First-principles data

## SnTeS4 in C2/m, sheet, 1 layer
r2SCAN+D3(BJ)-ATM+SOC results
VBM depth below vacuum: 6.05 eV

## LuTlS2 in R-3m, (11-20) surface, 7.7 Å film
HSEsol results
VBM depth below vacuum: 5.33 eV

## LiLuF4 in I41/a, (101) surface, 9.2 Å film
HISS+SOC results
VBM depth below vacuum: 10.47 eV

## orthorhombic Cs2Te3(100) slab in Immm, 4.4 Å thick
HSEsol results
VBM depth below vacuum: 3.94 eV

## cubic HfSeTe(110) slab in F-43m, 11.0 Å thick
r²SCAN results
VBM depth below vacuum: 5.33 eV

## trigonal ZnHfN2(11-20) slab in P3m1, 4.8 Å thick
HSE12 results
VBM depth below vacuum: 4.90 eV

## rhombohedral InAl4N2P3(11-20) slab in R3m, 7.3 Å thick
SG4 results
VBM depth below vacuum: 5.21 eV

## orthorhombic MgLaNO(100) slab in Pca2_1, 5.7 Å thick
r²SCAN results
VBM depth below vacuum: 3.43 eV